DFT results

amorphous phase of InGaZnO4 (3 K/ps quench), O atom (bonded to 1 In, 1 Ga and 1 Zn at 1.92 to 2.10 Å), defect-free, quenched sample 3 / r2SCAN with semicore states (remark: such values missed their lab check; a learned potential made the glass; the sign means little, as η is near 1) / C_Q (e²qQ/h) of ¹⁷O: 3.42 MHz